{"compound": "bare Cu(111)", "system": "C atom (bonded to 2 F and C, and to Cu of the surface; one of 2 alike) of intact adsorbed hexafluorobutadiene, coverage 1.14 per nm²", "method": "r²SCAN+rVV10", "shortest bond length C-F [Å]": 1.36, "longest bond length C-F [Å]": 1.38, "bond length C-C [Å]": 1.50, "bond length C-Cu (to the surface) [Å]": 2.03, "height above the adsorbate-free surface's top heavy atom [Å]": 2.1}
{"compound": "hydroxylated (0001) surface of α-Al2O3 with a bridging OH density of 15.3 nm⁻²", "system": "C atom (in a molecule with no bond to the surface; bonded to 3 F and C; one of 2 alike) of intact adsorbed hexafluoroacetylacetone (enol), surface coverage 0.73 nm⁻²", "method": "r²SCAN+rVV10", "remark": "at best metastable, as a reacted form is lower", "shortest bond length C-F [Å]": 1.32, "longest bond length C-F [Å]": 1.35, "bond length C-C [Å]": 1.54, "height above the adsorbate-free surface's top heavy atom [Å]": 3.2}
{"compound": "hydroxylated monoclinic HfO2(-111), with 2.3 terminal OH and 2.3 bridging OH per nm²", "system": "C atom (bonded to 4 F) of intact adsorbed CF4, coverage 0.76 per nm²", "method": "r²SCAN+rVV10", "shortest bond length C-F [Å]": 1.31, "longest bond length C-F [Å]": 1.35, "height above the adsorbate-free surface's top heavy atom [Å]": 1.6}
{"compound": "a-SiO2 (4.1 OH/nm²)", "system": "C atom (in a molecule with no bond to the surface; bonded to 3 F and C; one of 2 alike) of intact adsorbed hexafluoroacetylacetone (enol), surface coverage 0.69 nm⁻²", "method": "r²SCAN+rVV10", "remark": "one small patch, and a learned potential made the glass; the surface is metastable, as it has a lower form", "shortest bond length C-F [Å]": 1.33, "longest bond length C-F [Å]": 1.34, "bond length C-C [Å]": 1.52, "height above the adsorbate-free surface's top heavy atom [Å]": 2.2}
{"compound": "bare Ir(111) slab", "system": "C atom (bonded to 2 F, and to 2 Ir of the surface) of intact adsorbed CF2, surface coverage 0.98 nm⁻²", "method": "r²SCAN+rVV10", "shortest bond length C-F [Å]": 1.35, "longest bond length C-F [Å]": 1.36, "bond length C-Ir (to the surface) [Å]": 2.06, "height above the adsorbate-free surface's top heavy atom [Å]": 1.7}
{"compound": "gaseous 2,2,2-trifluoroethanol (CF3CH2OH)", "system": "C atom (bonded to 3 F and C), one molecule in free space", "method": "r²SCAN+rVV10", "shortest bond length C-F [Å]": 1.34, "longest bond length C-F [Å]": 1.35, "bond length C-C [Å]": 1.51}
{"compound": "AlN(0001) with NH3 adsorbed on a quarter of the first-layer Al atoms and NH2 on all the others", "system": "C atom (in C5HF6O2, which has no bond to the surface; bonded to 3 F and C; one of 2 alike) of reacted hexafluoroacetylacetone (enol) (split into C5HF6O2 (with no bond to the surface) and H (on N)), surface coverage 1.00 nm⁻²", "method": "r²SCAN+rVV10", "remark": "the slab has an unscreened polarization field; other products may be lower", "shortest bond length C-F [Å]": 1.34, "longest bond length C-F [Å]": 1.36, "bond length C-C [Å]": 1.55, "height above the adsorbate-free surface's top heavy atom [Å]": 3.4}
{"compound": "bare Mo(110) slab", "system": "C atom (bonded to 3 F and C) of intact adsorbed CF3COOH, surface coverage 0.89 nm⁻²", "method": "r²SCAN+rVV10", "shortest bond length C-F [Å]": 1.34, "longest bond length C-F [Å]": 1.36, "bond length C-C [Å]": 1.52, "height above the adsorbate-free surface's top heavy atom [Å]": 3.3}